First-principles data

MgPb2SSe2 (space group Cmc2_1) by DD-r2SCANH => computed energy band gap 2.0 eV
TiReS3Se (space group P3m1) by HSE06+D3(BJ) => computed energy band gap 0.0 eV
SrCu2GeP (space group I4mm) by PBEsol => computed energy band gap 0.0 eV
OsGa3 (space group P4_2/mnm) by Hartree-Fock+SOC => computed energy band gap 5.7 eV
BaGeAs2O8 (space group C2/m), (001) biaxial strain, ε = +0.5% by DD-r2SCANH => computed energy band gap 7.0 eV
Zr2CoIr3In2 (space group C222) by HSEsol => computed energy band gap 0.0 eV
MgHg3S4 (space group I-42m) by r2SCAN0+SOC => computed energy band gap 2.2 eV
Pd5Sn7 (space group I4mm) by HSE06 => computed energy band gap 0.0 eV